At the r²SCAN level, SrCoGe (Pnma, #62) shows a distance between the nearest cobalt and germanium atoms of 2.35 angstrom and a distance between the nearest strontium and cobalt atoms of 3.02 angstrom.